{"compound": "rutile-type TiO2 with 2 substitutional Y on the Ti sublattice and 1 vacancy on the O sublattice per 8-formula-unit cell", "system": "lowest arrangement found, (101) film clamped to the lattice of RuO2, space group P1, the ideal rutile cell's axes, single domain at 0 K and fixed strain", "method": "LDA", "remark": "the same calculation in r2SCAN+rVV10 missed its lab check; the rutile cell is partly reconstructed; the cell is polar, so this may be a frozen ferroelectric's response; undoped rutile TiO2 comes out much too soft", "permittivity between fields of ±1 MV/cm (normal to the film)": 44.1, "polarization induced by 1 MV/cm (normal to the film, in the stiffer sense) [μC/cm²]": 3.78, "energy density stored at 1 MV/cm (normal to the film, in the stiffer sense) [J/cm³]": 1.88}
{"compound": "bare W(110)", "system": "reaction MoO2Cl2 → MoO2Cl* + Cl* at a full inhibitor layer of trimethoxy(propyl)silane (bound by Si(nPr)(OMe)3 → SiC5H13O2* + CH2O* + ½ H2; 2.0 per nm²), 1.48 nm² cell, gas at 10 Pa", "method": "transition-state theory on r2SCAN+rVV10", "remark": "not checked against measurements; the adsorbed precursor is ionized, so this holds only at about one per cell; the inhibitors move aside, over an unknown barrier; with estimated vibrations", "log10 of the forward rate per site in s⁻¹, ignoring the reverse reaction (400 °C)": 4.2}
{"compound": "reaction 1/2 [NiCl2]2(g) + 2 SiH2I2(g) → NiSi(s) + SiCl2(g) + 2 H2(g) + 2 I2(g)", "method": "r2SCAN+rVV10//rev-vdW-DF2", "remark": "this method missed its lab check, putting depositions too far uphill", "electronic reaction energy [eV]": 1.42, "reaction free energy with each gas at 1 bar (200 °C) [eV]": 0.10, "reaction free energy with each gas at 1 bar (300 °C) [eV]": -0.14, "reaction free energy with each gas at 1 bar (400 °C) [eV]": -0.39}
{"compound": "H_i in a-InGaZnO4 (quench rate 270 K/ps)", "system": "mean over sites", "method": "HISS", "remark": "a learned potential made the glass; not checked against measurements", "lowest single-hop barrier (charge +1, the proton moves to another O) [eV]": 0.73}